First-principles data

AlN(101̄0) slab with each top Al terminated by a single NH₂ and each top N by a single H, C atom (in C9H17N2Zr; bonded to 3 H and N; one of 4 alike) of the adsorbed product of the step N-H* + ZrCp(NMe2)3 → N-Zr(C5H5)(NMe2)2* + HNMe2, adsorbate coverage of 1.08 per nm² by r²SCAN ΔSCF on r²SCAN+rVV10 geometries (remark: not checked against measurements; the product may have lower forms) -> shift in C 1s binding energy from that of C bonded to 3 H and N in tris(dimethylamido)cyclopentadienylzirconium vapour -1.38 eV, initial-state part of the C 1s shift (relative to C bonded to 3 H and N in gaseous ZrCp(NMe2)3) -0.56 eV, final-state (screening) part of the C 1s shift relative to C bonded to 3 H and N in gaseous ZrCp(NMe2)3 -0.82 eV
OH-terminated α-cristobalite SiO₂(101) bearing 4.9 single Si–OH groups per square nanometer, C atom (in C12H15Hf; bonded to H, 2 C and Hf; one of 8 alike) of the adsorbed product of the step O-Hf(MeCp)2(OMe)* → O-HfH(MeCp)2* + H2C=O (earlier: Hf(MeCp)2Me(OMe) binds at O-H and loses Me as CH4), adsorbate coverage of 0.61 per nm² by r²SCAN ΔSCF on r²SCAN+rVV10 geometries (remark: not checked against measurements; the product may have lower forms) -> core-level C 1s binding-energy shift (relative to C bonded to H, 2 C and Hf in gaseous Hf(MeCp)2Me(OMe), a mean over 4 such atoms) 0.44 eV, initial-state part of the C 1s shift (relative to C bonded to H, 2 C and Hf in gaseous Hf(MeCp)2Me(OMe), a mean over 4 such atoms) 0.93 eV, final-state (screening) part of the C 1s shift (relative to C bonded to H, 2 C and Hf in gaseous Hf(MeCp)2Me(OMe), a mean over 4 such atoms) -0.49 eV
hydroxyl-covered (0001) face of alpha-Al₂O₃ bearing 15.3 bridged OH groups per square nanometre, C atom (in C8H11O2Si; bonded to H and 2 C; one of 5 alike) of the adsorbed product of the step O-H* + SiPh(OMe)3 → O-SiPh(OMe)2* + MeOH, adsorbate coverage of 0.73 per nm² by PBEsol ΔSCF on r²SCAN+rVV10 geometries (remark: not checked against measurements; the product may have lower forms) -> core-level C 1s binding-energy shift (relative to C bonded to H and 2 C in gaseous SiPh(OMe)3, a mean over 2 such atoms) -0.78 eV
clean W(110) surface, C atom (bonded to 3 H and Si; one of 3 alike) of intact adsorbed trimethyl(pyrrolidino)silane, adsorbate coverage of 0.88 per nm² by r²SCAN ΔSCF on r²SCAN+rVV10 geometries (remark: not checked against measurements) -> core-level C 1s binding-energy shift (relative to C bonded to 3 H and Si in gaseous SiMe3(NC4H8), after adding the adsorbate-free surface's work function) -0.42 eV, initial-state part of the C 1s shift (relative to C bonded to 3 H and Si in gaseous SiMe3(NC4H8), after adding the adsorbate-free surface's work function) 1.77 eV, final-state (screening) part of the C 1s shift (relative to C bonded to 3 H and Si in gaseous SiMe3(NC4H8), after adding the adsorbate-free surface's work function) -2.19 eV
Mo(110), with half a layer of O in threefold hollows (2×1), C atom (in C9H17N2Zr; bonded to 3 H and N; one of 4 alike) of reacted ZrCp(NMe2)3 (split into C9H17N2Zr (on Mo and O) and C2H6N (on Mo)), coverage 0.89 per nm² by PBEsol ΔSCF on r²SCAN+rVV10 geometries (remark: not checked against measurements; other products may be lower) -> C 1s XPS chemical shift vs. C bonded to 3 H and N in gas-phase CpZr[N(CH3)2]3 (adsorbate-free surface work function added) -0.50 eV
H-terminated Si(100)-(2×1) (one H per dimer atom), C atom (in C5H5; bonded to H and 2 C; one of 4 alike) of the adsorbed product of the step Si-H* + CoCp2 → Si-C5H5* + CoH(C5H5), adsorbate coverage of 0.85 per nm² by PBEsol ΔSCF on r²SCAN+rVV10 geometries (remark: not checked against measurements; the product may have lower forms) -> shift in C 1s core ionisation energy relative to carbon attached to 4 H in CH₄ gas -2.06 eV
HfO₂(1̄11) (monoclinic, hydroxylated, 2.3 terminal OH nm⁻² + 2.3 bridging OH nm⁻²), C atom (bonded to H, 2 C and Ru; one of 5 alike) of intact adsorbed (2,4-dimethylpentadienyl)(ethylcyclopentadienyl)ruthenium, adsorbate coverage of 0.76 per nm² by PBEsol ΔSCF on r²SCAN+rVV10 geometries (remark: not checked against measurements) -> core-level C 1s binding-energy shift (relative to C bonded to H, 2 C and Ru in gaseous Ru(EtCp)(dmpd), a mean over 5 such atoms) -0.05 eV
clean Ir(111) surface, C atom (in C7H9Ru; bonded to H, 2 C and Ru; one of 4 alike) of the adsorbed product of the step Ru(EtCp)2 → Ru(EtCp)* + EtCp*, adsorbate coverage of 0.98 per nm² by PBEsol ΔSCF on r²SCAN+rVV10 geometries (remark: not checked against measurements; the product may have lower forms) -> core-level C 1s binding-energy shift (relative to C bonded to H, 2 C and Ru in gaseous Ru(EtCp)2, the lower in binding energy of 2 such, after adding the adsorbate-free surface's work function) 0.21 eV